When Hf substituting for Y in YScB4 (P6/mmm) (1 in 9) is calculated with HSE06, the substitution energy is -1.0 eV.